DFT results

At the HSE06+D3 level, C$_5$H$_{10}$N$_2$O$_7$P$_2$ (P$\bar{1}$, #2) (at 6 GPa) shows a theoretical E$_g$ of 6.2 eV.

According to PBEsol, RbK4CuBi2 (R-3m) (remark: without LO-TO splitting) has a maximum zone-center phonon frequency (no LO-TO splitting) of 221 cm-1.